Computed values

Calculations on (N₂)(N₂O₄) [P2₁/c] with r²SCAN+rVV10 yield a net spin moment of 0.00 Bohr magnetons per atom.
Calculations on In₁₅BAs₁₆ [I-43m] with HSEsol yield a net spin moment of 0.00 Bohr magnetons per atom.